According to r2SCAN, Hf$_2$Nb$_2$O$_{13}$Pb$_4$ (space group P1) has an average volume per atom of 14.8 Å^3/atom. According to r2SCAN, TiTa5Nb2 (space group I4/mmm) has a partial DOS of Ti 3d states at E$_F$ per eV and Ti atom of 1.86, a partial DOS of Ta 5d states at E$_F$ per eV and Ta atom of 1.10 and a partial DOS of Nb 4d states at E$_F$ per eV and Nb atom of 0.98. At the r2SCAN level, Mn$_2$N$_6$Pu$_3$ (space group I4/mmm) shows a J$_s$ of 0.099 T and a P(E$_F$) of -76 %. According to r2SCAN+U, Ni2O(BO3) (space group Pnma) has an elastic stiffness C11 of 317 GPa, an elastic stiffness C12 of 110 GPa, an elastic stiffness C13 of 111 GPa, an elastic stiffness C22 of 245 GPa, an elastic stiffness C23 of 90.1 GPa and an elastic stiffness C33 of 377 GPa.